{"formula": "hafnium-doped In2O3 (Ia-3) containing 4.8×10²⁰ cm⁻³ of substitutional Hf_In (1.56% of that sublattice)", "case": "neutral impurity under periodic boundary conditions, site surrounded by 6 O, site-symmetry group 2, cell held at the undoped r2SCAN lattice, without spin-orbit coupling", "xc": "TASK on r2SCAN geometries", "remark": "the same calculation in HSE06 missed its lab check; another form is close in energy, and other methods may prefer it", "calculated ΔEg on doping (host-like band edges) [eV]": 0.021}